Calculated properties

SiPN3 (#9) / diffusion Monte Carlo on cohesion (with LDA's fixed nodes, against r2SCAN) / ΔE_coh (DMC − DFT) 0.03 eV/atom
As2O5 (C2/c) / diffusion Monte Carlo on cohesion (with LDA's fixed nodes, against r2SCAN) / ΔE_coh (DMC − DFT) 0.06 eV/atom
Mg3(BO3)(OH)3 (P63/m) / diffusion Monte Carlo on cohesion (with LDA's fixed nodes, against r2SCAN) / ΔE_coh (DMC − DFT) -0.07 eV/atom
Cs2SeF6 (#225) / diffusion Monte Carlo on cohesion (with LDA's fixed nodes, against r2SCAN) / ΔE_coh (DMC − DFT) -0.18 eV/atom
SeO2 (selenium(IV) oxide) (#135) / diffusion Monte Carlo on cohesion (with LDA's fixed nodes, against r2SCAN) / ΔE_coh (DMC − DFT) -0.16 eV/atom
MgBe2As2 (magnesium beryllium arsenide) (#164) / diffusion Monte Carlo on cohesion (with LDA's fixed nodes, against r2SCAN) / ΔE_coh (DMC − DFT) -0.22 eV/atom
Li6SiS4I2 (#1) / diffusion Monte Carlo on cohesion (with LDA's fixed nodes, against r2SCAN) / ΔE_coh (DMC − DFT) 0.08 eV/atom
CdClF (#198) / diffusion Monte Carlo on cohesion (with LDA's fixed nodes, against r2SCAN) / ΔE_coh (DMC − DFT) -0.08 eV/atom
SO2 (sulphur dioxide) (#41) / diffusion Monte Carlo on cohesion (with LDA's fixed nodes, against r2SCAN+rVV10) / ΔE_coh (DMC − DFT) -0.23 eV/atom
BaTeO4 (C2/c) / diffusion Monte Carlo on cohesion (with LDA's fixed nodes, against r2SCAN) / ΔE_coh (DMC − DFT) -0.26 eV/atom
SbSeI (P3m1) / diffusion Monte Carlo on cohesion (with LDA's fixed nodes, against r2SCAN+rVV10) / ΔE_coh (DMC − DFT) -0.24 eV/atom
Na2MgI4 (sodium magnesium iodide) (#82) / diffusion Monte Carlo on cohesion (with LDA's fixed nodes, against r2SCAN) / ΔE_coh (DMC − DFT) 0.07 eV/atom
Y3ScO6 (yttrium scandium oxide) (#148) / diffusion Monte Carlo on cohesion (with LDA's fixed nodes, against r2SCAN) / ΔE_coh (DMC − DFT) -0.04 eV/atom